Simulation summary

Q: What does r2SCAN+rVV10 give for KTaO₃ perovskite (biaxially strained (001) film, ε = -1%, space group P4mm) (remark: not checked against measurements)?
A: The proportion of the valence band edge derived from oxygen states is 1 and the Ta-projected weight of the conduction band edge is 0.94.

Q: What does r2SCAN+rVV10 give for anatase TiO2 with 1 In for Ti and 1 P for Ti in 8 formula units (lowest arrangement found, stress-free, space group Cm) (remark: not checked against measurements)?
A: The proportion of the valence band edge derived from oxygen states is 0.93, the proportion of the valence band edge derived from titanium states is 0.06 and the Ti-projected weight of the conduction band edge is 0.96.

Q: What does r2SCAN+rVV10 give for Zr-substituted perovskite SrTiO₃ (1 Zr on Ti sites per 4 formula units) ((001)-oriented film under 0% biaxial strain, space group P1) (remark: not checked against measurements; for one orientation of the dopants)?
A: The proportion of the valence band edge derived from oxygen states is 0.98, the Ti-projected weight of the conduction band edge is 0.91 and the O-projected weight of the conduction band edge is 0.07.

Task: estimate the r2SCAN+rVV10 result for C-substituted perovskite SrTiO₃ (1 C on Ti sites per 4 formula units) (fully relaxed, space group P1) (remark: not checked against measurements).
Answer: proportion of the valence band edge derived from oxygen states 0.97 and Ti-projected weight of the conduction band edge 0.94

Task: estimate the r2SCAN+rVV10 result for anatase-phase TiO₂ (biaxially strained (112) film, ε = +0.5%, space group C2/c) (remark: not checked against measurements).
Answer: proportion of the valence band edge derived from oxygen states 0.98 and Ti-projected weight of the conduction band edge 0.98

Q: What does r2SCAN+rVV10 give for rutile TiO2 with 2 Al for Ti and 1 O vacancy in 16 formula units (lowest arrangement found, (110) film at -1% biaxial strain, space group Fmm2) (remark: not checked against measurements; the rutile cell can't hold a distortion that may lower it; for one orientation of the dopants)?
A: The proportion of the valence band edge derived from oxygen states is 0.98, the Ti-projected weight of the conduction band edge is 0.94 and the O-projected weight of the conduction band edge is 0.06.

Q: What does r2SCAN+rVV10 give for a periodic anatase TiO₂/SnO₂ (100) heterostructure (1 and 1 cation planes in turn, stress-free, space group Pmma) (remark: not checked against measurements)?
A: The proportion of the valence band edge derived from oxygen states is 0.95 and the Ti-projected weight of the conduction band edge is 0.98.

Q: What does r2SCAN+rVV10 give for a SrTiO₃–LaAlO₃ perovskite superlattice with (110) orientation (alternating 2 and 2 cation layers, stress-free, space group P2/m) (remark: not checked against measurements)?
A: The proportion of the valence band edge derived from oxygen states is 0.97, the Ti-projected weight of the conduction band edge is 0.87 and the O-projected weight of the conduction band edge is 0.10.

Task: estimate the r2SCAN+rVV10 result for rock-salt MgO ((111) film clamped to the lattice of TiN, space group R-3m) (remark: not checked against measurements; functionals give different space groups).
Answer: proportion of the valence band edge derived from oxygen states 0.98, O-projected weight of the conduction band edge 0.51 and Mg-projected weight of the conduction band edge 0.49

Q: What does r2SCAN+rVV10 give for a perovskite SrTiO₃ supercell of 8 formula units with 1 Ti vacancy and 2 O vacancies (most stable arrangement identified, P1 cell fully relaxed at 0 GPa) (remark: not checked against measurements)?
A: The proportion of the valence band edge derived from oxygen states is 0.93, the proportion of the valence band edge derived from titanium states is 0.06 and the Ti-projected weight of the conduction band edge is 0.94.